Simulation summary

With GGA-PBEsol, we obtain for a neutral missing Zr atom (VZr) (site 3 of 3) in Zr5CN4 (R-3m, no. 166) (30-atom simulation cell) a N(E) within ~0.4 eV of EF of 0.254 states/eV per atom.